First-principles data

r2SCAN on r2SCAN+rVV10 geometries predicts that a surface Hf atom (bonded to 3 F and 3 O, and to Cl of the adsorbate; 2.6 Å below the adsorbate-free surface's top heavy atom) beside intact adsorbed TiCl4 on a-HfO₂ with F coverage of 6.7 nm⁻² (coverage 0.84 per nm²) (remark: one small patch, and a learned potential made the glass; the surface is metastable, as it has a lower form; a bond of the surface opens) has a Bader charge of Hf (ground state) of 2.70 e and a Bader charge of Hf (with the core hole, counting its charge) of 2.87 e.